Calculated properties

compound; symmetry; theory; result
Sc3Ni2Zn; P4/mmm; PET-OMat-S (machine-learned potential); V/N 16.8 Å^3/atom
Sr₂CaO₃; No. 164; DFT-LDA; lowest optical phonon frequency at Γ (imaginary shown as negative) 104.6 1/cm
HfIrPdIn; No. 216; rMS-RPBEl; V/N 17.2 Å^3/atom
Cs₂CaCl₂I₂; No. 139; DFT (r2SCAN); static relative permittivity 6.0